First-principles data

Task: estimate the r2SCAN molecular dynamics result for one impact of a neutral 8 eV He atom on bare W(100) (incident along the normal, on a line that passes 0.70 Å from W at the top and 1.57 Å from W 1.5 Å below the top, slab at 0 K, depths below the host's highest atom, negative above it) (remark: one trajectory, not a mean).
Answer: E_k(slab) after 0.7 fs 0.00 eV, E_k(slab) after 4 fs 0.00 eV, E_k(slab) after 7.3 fs 0.00 eV, E_k(slab) after 10.7 fs 0.00 eV, E_k(slab) after 13.8 fs 0.07 eV and E_k(slab) after 15.9 fs 0.24 eV

Task: estimate the r2SCAN+rVV10 result for the etch step (*O)3SiBr + HF(g) + H2O(g) → (*O)2SiBrF + *OH + H2O(g) (HF breaking the Si-O back bond, with H2O as the proton's relay) on α-cristobalite SiO2(101) with 4.9 single silanols per nm² (1.63 nm² cell).
Answer: pre-reaction highest occupied energy level of the slab with respect to vacuum -7.97 eV, position of the slab's lowest empty level prior to reaction, with the vacuum level set to zero -1.59 eV, slab HOMO energy vs. vacuum after reaction, with any gas-phase product removed -7.96 eV and slab LUMO energy vs. vacuum after reaction, with any gas-phase product removed -1.49 eV

Task: estimate the ωB97X-D3(BJ) result for the transition state of the gas-phase reaction Ru(cyclo[CHCHCHCHN])(EtCp) + Si(NH2)4 → Ru(EtCp)(NH2) + Si(NH2)3(cyclo[NCHCHCHCH]) (singlet path, step 2 of 2; second reactant: a molecular model of an amino group; surface modeled: silicon nitride).
Answer: Si–N separation for the bond created by the reaction 2.53 Å and Si-N MBO (bond formed on reaction) 0.20

Task: estimate the a collision-limit estimate on CCSD(T)//PBE0-D3(BJ) with Lindemann falloff result for the gas-phase reaction Al(EtCp)Cl2 → AlCl2 + EtCp (remark: not checked against measurements).
Answer: log10 of the upper-bound first-order rate constant (s⁻¹) at 300 °C under 100 Pa of N₂ -10.5